First-principles data

According to ωB97M-V/SMD//B3LYP-D4, silicon nitride cluster Si(NH2)2(OH)-NHSiH3, first transition state of aqueous Si-N bond cleavage by water (no further explicit waters, etchant at 1 mol/L, associative path; at this point: Si-O forms and H transfer) has a Wiberg bond index (WBI) for the Si-N bond to the departing group of 0.77, a central Si atomic charge (IAO) of 1.80 e, an IAO charge on the leaving N of -1.21 e and a Wiberg bond order of the Si–O bond being formed of 0.15.
According to ωB97M-V/SMD//B3LYP-D4, the second saddle point on the path by which water cleaves the Si–N bond of the SiCN model compound Si(OH)3-N(CH3)SiH3 in aqueous solution (3 further explicit waters, in pure water, associative path; at this point: Si-N breaks and 3 H transfers) has a Wiberg bond index (WBI) for the Si-N bond to the departing group of 0.21, a central Si atomic charge (IAO) of 1.85 e and an IAO charge on the leaving N of -0.82 e.